{"compound": "SrPtGa(112̄0) surface", "space_group": "P6̄m2, #187", "system": "6.5 Å slab", "method": "DFT (r2SCAN)", "calculated energy gap [eV]": 0.00}